Calculated properties

Calculations on Hf on Ru's site in amorphous Ru80P20 (mean over sites) with RPBE on r2SCAN geometries (remark: not checked against measurements; a learned potential made the glass; sites were chosen for an easy hop of the host's atom) yield an Eb(solute–V_Ru), neighbouring pair, positive for attraction of 0.28 eV.
With RPBE on r2SCAN geometries, we obtain for Re on Ru's site in amorphous Ru50Zr50 (mean over sites) (remark: not checked against measurements; a learned potential made the glass; sites were chosen for an easy hop of the host's atom) an Eb(solute–V_Ru), neighbouring pair, positive for attraction of 0.00 eV and a vacancy exchange barrier with a neighboring Ru vacancy of 1.20 eV.
With RPBE on r2SCAN geometries, we obtain for Bi_Ru in a-Ru50Ti50 (averaged over sites) (remark: not checked against measurements; a learned potential made the glass; sites were chosen for an easy hop of the host's atom) an Eb(solute–V_Ru), neighbouring pair, positive for attraction of 0.60 eV.
Calculations on Hf_Ru in a-Ru50Zr50 (averaged over sites) with RPBE on r2SCAN geometries (remark: not checked against measurements; a learned potential made the glass; some hops differ from the host atom's; sites were chosen for an easy hop of the host's atom) yield an Eb(solute–V_Ru), neighbouring pair, positive for attraction of -0.31 eV.
With DFT (r2SCAN), we obtain for Ti_Ru in a-Ru72B28 (averaged over sites) (remark: not checked against measurements; a learned potential made the glass; some hops differ from the host atom's; only 1 site gave a value; sites were chosen for an easy hop of the host's atom) an Eb(solute–V_Ru), neighbouring pair, positive for attraction of 0.04 eV.